{"compound": "KRb4I5", "space_group": "Immm", "system": "neutral K on the Rb site (site 2 of 2), 30-atom supercell, referenced to the pure elements", "method": "PET-OMat-S (machine-learned potential)", "defect formation energy [eV]": 0.0}
{"compound": "Zn4Sc2MgCa", "space_group": "R-3m", "system": "neutral Sc on the Zn site (next to 3 Ca, 1 Mg, 4 Sc and 6 Zn), 32-atom supercell, referenced to the pure elements", "method": "DFT-HSE06", "remark": "doubtful: it includes the strain energy of another functional's geometry", "defect formation energy [eV]": 1.6}
{"compound": "Ge5Si2C", "space_group": "Cm", "system": "neutral missing C atom, 32-atom supercell, referenced to the pure elements", "method": "DFT-HSE06", "remark": "doubtful: it includes the strain energy of another functional's geometry", "defect formation energy [eV]": -0.5}
{"compound": "ScNa2KBr6", "space_group": "R3", "system": "neutral missing Na atom (site 2 of 2), 40-atom supercell, referenced to the pure elements", "method": "vdW-DF-C09", "remark": "doubtful: it includes the strain energy of another functional's geometry", "defect formation energy [eV]": 4.2}